{"formula": "a free-standing (101) film of 6 cation layers cut from tetragonal (P42/nmc) Hf0.5Zr0.5O2", "case": "indexed on a 3.6 × 3.6 × 5.2 Å cell, Hf and Zr in alternate planes, bare, doped with 1 Mg for Hf and 1 O vacancy per 45 Å² cell, dopants in the middle layers", "xc": "r²SCAN+rVV10", "remark": "not checked against measurements; includes the doped film's leaving its phase", "Mg solution energy with rocksalt MgO as source and monoclinic HfO₂ as sink [eV per Mg]": 0.355, "absolute change in vacuum-level offset upon doping [eV]": 0.10}
{"formula": "a-InGaZnO (In:Ga:Zn = 2:1:3)", "case": "O atom (bonded to 1 In, 1 Ga and 2 Zn; to 1 In, 1 Ga and 1 Zn without the defect; 2.69 Å from the defect) at interstitial H (charge -1; as a hydroxyl; nearest metals Ga at 2.3 Å, Zn at 2.6 Å, Ga at 2.6 Å, In at 2.8 Å and In at 2.8 Å)", "xc": "HSE06 on r²SCAN geometries", "remark": "such values missed their lab check; a learned potential made the glass; metals trap two of the electrons, and in HSE06 such forms are almost never as stable as charge +1; includes a lasting rearrangement of the glass; the sign means little, as η is near 1", "¹⁷O C_Q [MHz]": 2.69}
{"formula": "wurtzite aluminum nitride", "sg": "#186", "case": "substitutional Ta on the Al site, charge 0, spin 1, about C3v symmetry, nucleus: N with 3 Al at 1.87 to 1.88 Å and 1 Ta at 2.21 Å, 2.21 Å from the atom with the most spin", "xc": "r²SCAN on HSE06 geometries", "remark": "in a test radical the isotropic part was over 25% off the all-electron value", "a_iso(¹⁴N) [MHz]": -0.64, "axial part b of the ¹⁴N hyperfine interaction (A∥ = a_iso + 2b) [MHz]": -0.74}
{"formula": "MgZn₃Se₄", "sg": "#215", "case": "substitutional Ir on the Zn site, chemically ordered alloy", "xc": "HSE06", "zero-phonon transition energy for electron capture by the q = +1 defect [eV]": 1.81, "relaxation energy for electron capture in charge state +1 [eV]": 0.42, "mean phonon energy Eph for capture of an electron by the +1 charge state [meV]": 24, "lower bound on the Huang–Rhys factor S for electron capture in charge state +1": 17.6, "classical electron capture barrier for charge state +1 [eV]": 1.16, "PL band maximum ħω_max for radiative capture of a CBM electron in charge state +1 [eV]": 1.40}